{"compound": "Ba2HgI2O2", "space_group": "C2/m, no. 12", "method": "LDA", "energy of formation [eV per atom]": -1.98}
{"compound": "NaBaAs", "space_group": "P-62m", "method": "r2SCAN+rVV10", "net moment [μB per atom]": 0.00}
{"compound": "CaF4Zn", "space_group": "I4_1/a, no. 88", "method": "PBE", "calculated least direct gap [eV]": 5.15}
{"compound": "Cu3Ti", "space_group": "Pmmn, no. 59", "method": "r²SCAN", "density [g/cm³]": 7.86, "energy above competing phases [meV/atom]": 7, "cohesive energy [eV/atom]": 4.19, "states at Fermi level [per eV per atom]": 0.64}
{"compound": "F4MnRb", "space_group": "R-3, no. 148", "method": "PBE", "energy of formation [eV per atom]": -2.61}
{"compound": "Fe7Li7Mo2O16", "space_group": "C2/m, no. 12", "method": "r2SCAN+U", "lead of parallel spins over the best other order [meV per magnetic atom]": -50}
{"compound": "MgSiSe3", "space_group": "P21", "method": "r2SCAN+rVV10", "energy of formation [eV per atom]": -0.85}
{"compound": "HfZrO2S2", "space_group": "P21", "method": "GW (G0W0 from r2SCAN)", "calculated band gap [eV]": 3.94}
{"compound": "La2Mg3Bi4", "space_group": "P-3m1", "method": "r2SCAN+rVV10", "density [g/cm³]": 6.61, "energy above competing phases [meV/atom]": 30, "cohesive energy [eV/atom]": 3.41}
{"compound": "Ga3Y", "space_group": "Pm-3m, no. 221", "method": "r²SCAN", "net moment [μB per atom]": 0.00}
{"compound": "BiMgTl", "space_group": "Pnma, no. 62", "method": "r2SCAN+rVV10", "shear modulus [GPa]": 12, "Young's modulus [GPa]": 31}
{"compound": "GaLuO5Sr2", "space_group": "Ima2, no. 46", "method": "r²SCAN", "density [g/cm³]": 6.15, "energy above competing phases [meV/atom]": 26, "cohesive energy [eV/atom]": 5.80}